Calculated properties

Formula & Space group & Method & Remark & Result \\
\hline
cubic LiF(100)/cubic BN(110) & - & r²SCAN+rVV10 & - & work of separation W$_{sep}$ 0.432 J m-2; shortest interatomic distance across the interface 1.50 Å; interfacial dipole -1.40 eV \\
tetragonal Ta$_5$Ge$_3$(101)/monoclinic MoO$_2$(10$\bar{1}$) & - & r²SCAN+rVV10 & - & work of separation W$_{sep}$ 3.50 J m-2; shortest interatomic distance across the interface 1.98 Å; ΔΦ (film relative to the substrate) -0.871 eV \\
W(111) (Im$\bar{3}$m)/hexagonal BN(0001) & - & r²SCAN+rVV10 & this method failed a lab check: work of separation & work of separation W$_{sep}$ 0.467 J m-2 \\
rhombohedral RbYS$_2$(10$\bar{1}$4) with a monoclinic La$_2$SiO$_5$(010) overlayer & - & r²SCAN+rVV10 with HSE06 band edges & - & valence band offset E$_v$(film) − E$_v$(substrate) -1.89 eV; conduction band offset E$_c$(film) − E$_c$(substrate) 1.13 eV \\
monoclinic BiScO$_3$(010) with a cubic BaSnO$_3$(110) overlayer & - & r²SCAN+rVV10 with HSE06 band edges & - & valence band offset E$_v$(film) − E$_v$(substrate) -0.545 eV; conduction band offset E$_c$(film) − E$_c$(substrate) -1.55 eV \\
cubic LaMg$_3$(110)/tetragonal Ta$_5$Ge$_3$(110) & - & r²SCAN+rVV10 & - & work of separation W$_{sep}$ 2.78 J m-2; shortest interatomic distance across the interface 2.93 Å; ΔΦ (film relative to the substrate) -0.410 eV \\
Hf2WC3 & P63/mmc & DFT-r2SCAN & - & average volume per atom 11.6 A^3/atom \\
tetragonal ZnF$_2$(100)/tetragonal AuI(001) & - & r²SCAN+rVV10 & - & work of separation W$_{sep}$ 0.169 J m-2; shortest interatomic distance across the interface 3.17 Å; interfacial dipole 0.127 eV \\
monolayer MoTeSe stacked on monolayer PtSe$_2$ & - & HSE06 with r²SCAN's spin-orbit shift & - & calculated E$_g$(bottom layer) 1.74 eV; calculated E$_g$(top layer) 1.59 eV \\
KBeAs & Pnma & DFT-r2SCAN & - & MCIA on the silicon (111) substrate for mismatch up to 2% 205 Å²; epitaxial strain on Si(111) (best simple match) 4.1 % \\
BeGa$_5$SiBAs$_8$ & P$\bar{4}$2m & DFT-r2SCAN & - & E$_f$ -0.31 eV per atom \\
MgB2C2 & Cmce & DFT-r2SCAN & - & volumetric mass density 2.44 g/cm3; formation energy ΔE$_{cp}$ relative to the most competing phases -117 meV per atom; energy of cohesion 6.09 eV per atom \\